| crystal | symmetry | system | functional | r2SCAN+rVV10 work of adhesion W$_{ad}$ with Mg(0001) [J/m2] | ratio of work of adhesion to work of cohesion for the interface with Mg(0001) (DFT, r2SCAN+rVV10) | excess energy per unit area of the interface with magnesium (0001) at the r²SCAN+rVV10 level [J/m2] |
|---|---|---|---|---|---|---|
| D022 TaAl3 | I4/mmm | partner: Mg(0001) | r2SCAN+rVV10 | 2.00 | 1.41 | 0.71 |